DFT results

We ran r2SCAN+SOC on holes in TmSb (Fm-3m) (remark: The undoped crystal's own electrons and holes change the coefficient by 10 μV/K or more up to 10²¹ per cm³ at 300 K, up to 10²¹ at 600 K and up to 10²¹ at 900 K, and the second set's often at heavier doping and lower temperature too. Those values, of which some even have their sign reversed, hang on the overlap, and on giving electrons and holes the same relaxation time. r2SCAN can close a real gap. In the DFT code and without spin-orbit coupling, HSE06 gives these bands no gap) and found that its Seebeck coefficient at 300 K and a carrier concentration of 1e+18 cm⁻³ is -7 μV/K, its Seebeck coefficient at 300 K and a carrier concentration of 1e+19 cm⁻³ is -7 μV/K, its Seebeck coefficient at 300 K and a carrier concentration of 1e+20 cm⁻³ is -6 μV/K and its Seebeck coefficient at 300 K and a carrier concentration of 1e+21 cm⁻³ is 2 μV/K.

We ran r²SCAN on Ag1 Ba1 (Pnma) and found that its vibrational free energy F_vib at T = 50 K is 10 meV atom⁻¹, its vibrational free energy F_vib at T = 100 K is -1 meV atom⁻¹, its vibrational free energy F_vib at T = 200 K is -40 meV atom⁻¹, its vibrational free energy F_vib at T = 298 K is -91 meV atom⁻¹, its vibrational free energy F_vib at T = 600 K is -293 meV atom⁻¹ and its vibrational free energy F_vib at T = 1000 K is -620 meV atom⁻¹.

When n-type carriers in Co1 P1 Sb1 (P21/c) is calculated with HSE06+SOC, the maximum S²σ/τ at 300 K for abs(S) ≥ 100 μV/K is 8.1 ×10¹⁰ W/(m K² s).

We ran r²SCAN on Na3 O2 Tl1 (Pnma) and found that its average second-order on-site IFC of Na atoms is 57 N/m, its average second-order on-site IFC of Tl atoms is 120 N/m and its average second-order on-site IFC of O atoms is 96 N/m.

When P2 Se6 Sr2 (P21/c) (at 600 K) is calculated with r2SCAN+rVV10, the lattice thermal conductivity is 0.74 W/(m K), the isotopically pure κph is 0.74 W/(m K), the κL at 100 nm grain size is 0.63 W/(m K), the lattice contribution to the thermal diffusivity is 0.48 mm²/s, the isochoric heat capacity per unit volume is 1.52 MJ/(m³ K) and the Cv-weighted anharmonic phonon linewidth as % of frequency is 4.1.

When ordered SnSe1.5S0.5 (Pm) (at 600 K) is calculated with r2SCAN+rVV10, the median speed of heat-carrying phonons along the highest-κ direction is 2.2 km s⁻¹ and the median lifetime of heat-carrying phonons along the direction of highest thermal conductivity is 5.3 ps.

We ran r²SCAN on isokite (CaMg(PO4)F) and found that its low-frequency dielectric constant is 13.

When Bi1 O6 Sb1 Sn1 (P-31c) (at 300 K) is calculated with r²SCAN, the cubic anharmonicity of the forces at classical thermal amplitudes as a percentage of the harmonic term is 14, the percentage of the inverse lifetime of heat-carrying phonons due to four-phonon collisions is 8 and the percentage of lattice thermal conductivity from wave-like tunnelling is 7.

We ran HSE06+SOC on AgGe2As3 (Cc) and found that its intrinsic conductivity per unit relaxation time (σ/τ) along the best-conducting principal axis at T = 300 K is 8.4 ×10¹⁸ per Ω m s, its intrinsic conductivity per unit relaxation time (σ/τ) along the best-conducting principal axis at T = 600 K is 13 ×10¹⁸ per Ω m s, its intrinsic conductivity per unit relaxation time (σ/τ) along the best-conducting principal axis at T = 900 K is 20 ×10¹⁸ per Ω m s, its undoped conductivity-to-relaxation-time ratio in the second most conductive principal direction at 300 K is 3.8 ×10¹⁸ per Ω m s, its undoped conductivity-to-relaxation-time ratio in the second most conductive principal direction at 600 K is 5.8 ×10¹⁸ per Ω m s and its undoped conductivity-to-relaxation-time ratio in the second most conductive principal direction at 900 K is 8.9 ×10¹⁸ per Ω m s.

When orthorhombic LaTiO3 (Pnma) is calculated with r2SCAN+U, the pressure coefficient of the highest-frequency mode is 5.6 cm-1/GPa, the −d ln ω_max/d ln V is 1.41, the lowest mode gamma of vibrations at 50 cm-1 or higher is -0.51 and the B is 165 GPa.

We ran r²SCAN on KNaSmNbO5 (P4/nmm) (at 300 K) and found that its lattice thermal conductivity is 2.9 W/(m K), its isotopically pure κph is 2.9 W/(m K), its κL at 100 nm grain size is 2.1 W/(m K), its lattice contribution to the thermal diffusivity is 1.3 mm²/s, its isochoric heat capacity per unit volume is 2.26 MJ/(m³ K) and its Cv-weighted anharmonic phonon linewidth as % of frequency is 4.7.

When La3 O12 Sc4 Y1 (Pm) is calculated with r²SCAN, the max. phonon frequency is 669 cm^-1, the highest LO phonon frequency at Γ is 669 cm^-1, the ⟨ωph⟩ is 318 cm^-1, the Debye temperature θD from the average phonon frequency is 609 K, the largest frequency gap in the phonon band structure is 52 cm^-1 and the zero-point energy correction is 59.1 meV atom⁻¹.